## orthorhombic B1 In3 P4 [Pmm2, no. 25], with the lattice vectors of Ga$_3$BP$_4$
r2SCAN results
calculated bandgap energy: 0.2 eV

## rhombohedral Br1 H3 S1 [R3m, no. 160], ε_[1$\bar{1}$00] = -3%, uniaxial
DD-r²SCANH results
calculated bandgap energy: 6.8 eV